DFT results

formula & system & functional & remark & initial-state oxygen 1s core-electron binding energy minus its mean value in the film without defects [eV] & O 1s binding energy shift without final-state effects, relative to the same atom in the absence of the defect [eV] \\
\hline
underdense amorphous InGaZnO$_{4}$ of density 4.75 g/cm³ & O atom (bonded to 2 In and 2 Zn; 2.71 Å from the defect) at an O vacancy (charge +2; the missing O was bonded to 1 In and 3 Zn; nearest metals In at 2.0 Å, Zn at 2.0 Å, Zn at 2.3 Å, Zn at 3.1 Å and Zn at 3.2 Å) & r2SCAN & not checked against measurements; a learned potential made the glass; without the cell's charged background, about 0.2 eV higher per unit of positive charge; with the core hole its sign may differ & 0.10 & 0.00 \\